Computed values

SnSiO4 (space group Cmmm), (010) surface, 9.8 Å film by DFT (PBE) => valence band maximum below the vacuum level 6.98 eV
ordered NiGe₀.₅Si₀.₅ (space group P2₁), (001) surface plane, film 4.6 angstroms in thickness by DFT (PBE) (remark: doubtful: it includes the strain energy of another functional's geometry) => γ_surf 0.52 J m-2
Pb2SnSeTe2 (space group Cm) by DFT (PBEsol) => volume 30.9 Å^3/atom
Al₄LaLuO₁₂Sc₂ (space group C2/m) by optB88-vdW (remark: doubtful: it includes the strain energy of another functional's geometry) => mixing energy relative to LaScAl₂O₆ and LuScAl₂O₆ in the P3̄m1 structure -7.798 meV per atom
zinc-blende AlP (space group F-43m), (110) surface, 3.9 Å film by revPBE+D3(BJ) (remark: doubtful: it includes the strain energy of another functional's geometry) => γ_surf 1.06 J m-2
GeNbSi₃Ti (space group C2), (100) surface plane, film 4.2 angstroms in thickness by r2SCAN meta-GGA => work function 4.44 eV
cubic NSc, (110) surface plane, film 9.6 angstroms in thickness by BLYP => γ_surf 2.29 J m-2
rutile-type F₂V, (001) surface plane, film 4.9 angstroms in thickness by PET-OMat-S (machine-learned potential) => γ_surf 1.06 J m-2
A15 Cr₃Si by DFT-LDA => average DOS within approximately ±0.4 eV of the Fermi level 0.687 states/eV per atom
ordered GaP₀.₂As₀.₄Sb₀.₄ (space group R3m), (112̄0) surface plane, film 8.2 angstroms in thickness by DFT (PBEsol) => valence band maximum below the vacuum level 4.83 eV
Ge3Si5 (space group R3m) by DFT (PBEsol) => theoretical max. energy gap near EF 0.345 eV, theoretical energy of the lowest unoccupied state relative to the highest occupied state 0.345 eV
Hf₂In₂O₇ (space group C2/m) by DFT (PBEsol) (remark: doubtful: it includes the strain energy of another functional's geometry) => formation energy from the elements -2.49 eV per atom
FeNiPt₂ (space group P4/mmm) by DFT (PBE) => unit cell dimension a 3.865 angstrom, c lattice constant 3.683 angstrom; vs lab value: a = 3.871, c = 3.635 Å (ferronickelplatinum)
eta2-AlCu, (100) surface plane, film 5.9 angstroms in thickness by MACE-MPA-0 (machine-learned potential) => γ_surf 1.27 J m-2
Al4PSbAs2 (space group Pm) by PET-OMAD-S (machine-learned potential) => longitudinal sound velocity vl (polycrystalline) 5.560 km/s, transverse sound velocity vt of the polycrystalline aggregate 3.095 km/s, ΘD (elastic) 357.6 K
GaZr₂ (space group I4/mcm) by DFT (PBEsol) => unit cell dimension a 6.625 angstrom, c lattice constant 5.388 angstrom, crystallographic density Dx 7.083 g/cc, ⟨dNN⟩ 2.798 angstrom, separation of the closest pair of atoms 2.694 angstrom; vs lab value: a = 6.712, c = 5.443 Å (CuAl2 type)